{"formula": "O-site vacancy in 3:1 In:Ga amorphous oxide (cation atomic ratio)", "case": "averaged over 3 O sites, each coordinated by 3 In", "xc": "DFT-HSE06", "remark": "a learned potential made the glass; not checked against measurements; the RPA puts such levels lower in energy; leaves out sites that trap nothing; some of its traps are shallow in r2SCAN, and may ionise in a larger cell", "(0/+2) defect level below the bottom of the conduction band [eV]": -0.03, "+2/0 transition level below the conduction band, with both charges kept at one site [eV]": -0.03}
{"formula": "layered hexagonal (held flat) Ga0.75Sc0.25N with Lu on 16.7% of the cation sites", "case": "stress-free, one quasi-random Ga28Sc12Lu8N48 cell", "xc": "r2SCAN+rVV10", "effective number of nearest neighbors of Ga": 3.9, "average bond length of Ga [Å]": 2.007, "effective number of nearest neighbors of Lu": 4.8, "average bond length of Lu [Å]": 2.205, "effective number of nearest neighbors of Sc": 4.7, "average bond length of Sc [Å]": 2.135}
{"formula": "amorphous indium gallium zinc oxide with an atomic ratio of In:Ga:Zn = 1:3:6", "case": "O atom (bonded to 1 Ga and 2 Zn; to 1 Ga and 3 Zn without the defect; 2.62 Å from the defect) at an O vacancy (charge 0; the missing O was bonded to 1 Ga and 3 Zn; nearest metals Zn at 2.1 Å, Zn at 2.1 Å, Zn at 2.5 Å, Ga at 2.6 Å and Ga at 3.1 Å)", "xc": "DFT-r2SCAN", "remark": "not checked against measurements; a learned potential made the glass; with the core hole its sign may differ", "initial-state O 1s core-level binding energy shift relative to the O average in the defect-free film [eV]": -0.57, "O 1s BE shift (initial state only, same atom, defective minus pristine) [eV]": -0.49}
{"formula": "monoclinic HfO2", "sg": "#14", "case": "As_O, charge +2, spin 1/2, on the O site with 3 Hf at a mean 2.08 Å, about C1 symmetry, nucleus: Hf with 6 O at 2.02 to 2.29 Å and 1 As at 2.83 Å, 2.83 Å from the atom with the most spin", "xc": "DFT-HSE06", "remark": "this charge is never the stable one; the isotropic part lacks core polarization", "¹⁷⁷Hf Fermi contact hyperfine interaction [MHz]": 62.6, "¹⁷⁷Hf dipolar HFC A_dip (A∥ = A_iso + 2A_dip) [MHz]": 9.47}